Calculations on NbSe4Sn (C2/m) (with the lattice vectors of NbSnS4) with rev-vdW-DF2 yield a density of states N(E) averaged over approximately EF ± 0.2 eV of 0.375 states/eV per atom.
With PBEsol, we obtain for delafossite CuInO2 (uniaxial ε_[1-100] = -1.5%, ε⊥ = 0) a total energy per atom referenced to zero strain of 1.984 meV atom⁻¹ and an applied uniaxial stress (σ > 0 for tension) of -2.732 GPa.
Calculations on Pd6Si (P4/mmm) (with the lattice vectors of Au6Si) with PBEsol yield a calculated energy band gap of 0.0 eV.
With PBEsol, we obtain for Sr3Sb2O8 (R-3m) an electron effective mass of 0.36 mₑ.